r²SCAN+rVV10 run on Sn4SiSe6 in Cc finished: electron density of states mass = 3.2 m_e, effective density of conduction states at 300 K = 1.5e+20 per cm³, distance to the next conduction band = 0.01 eV, hole mass = 0.47 m_e, hole density of states mass = 1.9 m_e, effective density of valence states at 300 K = 6.7e+19 per cm³
r²SCAN run on CaGd4ON4 in No. 87 finished: electron density of states mass = 0.35 m_e, effective density of conduction states at 300 K = 5.1e+18 per cm³, distance to the next conduction band of its spin = 1.51 eV, distance to the conduction bottom of the other spin = 0.58 eV, hole mass = 0.43 m_e, hole density of states mass = 0.48 m_e